First-principles data

PET-OMat-S (machine-learned potential) gives Al on the Cr site (AlCr) in niobium tungsten chromium nitride (NbWCrN3) in Cm, monoclinic (1 of 4 replaced) a substitution energy of -1.2 eV.
TASK gives Sc on the Ti site (ScTi) in lithium niobate-type MgTiO3 (1 of 8 replaced) a net spin moment of the cell of 1 μB and a largest spin moment on one atom of 0.126 μB.
LDA gives a two-dimensional (2D) nanosheet of titanium chloride (TiCl2) an ionization energy of 4.5 eV.
MACE-MPA-0 (machine-learned potential) gives Br on the S site (BrS) (site 1 of 2) in Sn4AsSeS2 in P2/m, monoclinic (1 of 8 replaced) a substitution energy of -0.2 eV.
PBEsol predicts that a neutral Rb-site vacancy (v_Rb) in rubidium vanadium bromide (RbVBr3) in P6_3/mmc, hexagonal (30-atom supercell) has a net spin moment of the cell of 17 μB and a largest spin moment on one atom of 2.468 μB.
r²SCAN gives Cu on the Ni site (CuNi) in antiperovskite Fe3NiN (1 of 8 replaced) a density of states within about 0.4 eV of the Fermi level of 0.723 states/eV per atom, a spin polarisation near the Fermi level of -75.80 %, a net spin moment of the cell of 69.67 μB and a largest spin moment on one atom of 2.691 μB.
r²SCAN+SOC gives BaPd2Al5 in Immm (remark: doubtful: it includes the strain energy of another functional's geometry) a formation energy of -0.6 eV/atom.
r²SCAN+D3(BJ) gives a two-dimensional (2D) nanosheet of ordered HfS1.5Te0.5 in C2/m, monoclinic (4L) a computed band gap of 0.2 eV.
PBEsol gives a neutral Ti vacancy in Ti4NbN4 in I4/m (36-atom cell, from the pure elements) a formation energy of 4.1 eV.
SOGGA gives a neutral Cr-site vacancy (VCr) in zirconium chromium nitride (Zr3Cr2N5) in C2/m, monoclinic (30-atom supercell) a density of states within about 0.4 eV of the Fermi level of 0.281 states/eV per atom, a spin polarisation near the Fermi level of -9.66 %, a net spin moment of the cell of 11.24 μB and a largest spin moment on one atom of 2.412 μB.
HSE06 predicts that the (0 0 1) surface plane of CoNi2 intermetallic in Immm, orthorhombic (11.0 Å thick) (remark: doubtful: it includes the strain energy of another functional's geometry) has a surface energy of 2.0 J/m2.
PBEsol predicts that a neutral Ga-on-Cu antisite defect (GaCu) in Hf2FeIr2CuGa2 in P-4m2, tetragonal (relative to the pure elements, supercell of 32 atoms) has a formation energy of 0.4 eV.
MVS gives a neutral In-site vacancy (VIn) (site 2 of 6) in In6AlPSb6 in P1, triclinic (28-atom supercell) a computed widest gap near the Fermi level of 1.302 eV and a computed gap between filled and empty levels of 0.000 eV.
r²SCAN gives the (1 1 0) surface plane of MgAgBi intermetallic in F-43m, cubic (21.1 Å thick) a mean distance to the nearest neighbour of 2.838 Å, a distance between the film's outermost nuclei of 19.34 Å and a shortest distance between two atoms of 2.675 Å.
PBEsol gives a neutral Sn-on-Zr antisite defect (SnZr) in tin zirconium chloride (SnZrCl6) in R-3, rhombohedral (32-atom supercell) a mean outward shift of the defect site's first shell of neighbours of -0.001 Å and a largest shift of a host atom of 0.014 Å.
GAM gives the (10-10) surface of HfNi3Ge2 in P63/mmc (10.5 Å film) (remark: doubtful: it includes the strain energy of another functional's geometry) a surface energy of 1.9 J/m2.